DFT results

Within r2SCAN on HSE06 geometries, the (B_C + Cl_C) complex in 4H-carborundum (4H polytype, charge -1, spin 1/2, on the hexagonal site of C and the quasi-cubic site of C, about C1 symmetry, nucleus: Si with 4 C at 1.89 to 1.90 Å and 1 Si at 2.64 Å, 2.64 Å from the atom with the most spin) (remark: the isotropic part lacks core polarization) is found to have a Si-29 contact hyperfine constant of -10.6 MHz and an axial component b of the ²⁹Si hyperfine tensor (A∥ = a + 2b) of -1.25 MHz.